First-principles data

## CH3CH2I* dissociation to CH2CH2I* + H* on C6H6/Mo(110) with 1.7 C6H6 species/nm², A = 1.75 nm²
r2SCAN+rVV10//rev-vdW-DF2 results
remark: the same calculation in rev-vdW-DF2 missed its lab check on clean surfaces' barriers; the clean surface's value is doubtful; the saddle is mainly another motion than the bond's breaking; a reactant or product has no intact minimum; the clean surface's cell may differ in width; further bonds break past the saddle; the top lies below the separated reactants or products
ΔΔE_TS (covered − clean, each vs. gas phase): 0.09 eV

## the reaction HCOOH* → CHOH* + O* on Ru(0001) precovered with 1.3 dmbd per nm², 1.59 nm² cell, dmbd: 2,3-dimethylbutadiene
RPBE//rev-vdW-DF2 results
remark: the clean surface's cell may differ in width
ΔΔE_TS (covered − clean, each vs. gas phase): 0.09 eV

## reaction HCOOH* → HCO* + OH* on Rh(111) precovered with 2.5 Me-amd per nm², 1.57 nm² cell, Me-amd: N,N'-dimethylacetamidinate
rev-vdW-DF2 results
remark: this method missed its lab check on clean surfaces' barriers; the barrier may be too high, as the path starts above the reactants' lowest state; the clean surface's value is doubtful; the clean surface's cell may differ in width
ΔΔE_TS (covered − clean, each vs. gas phase): -0.12 eV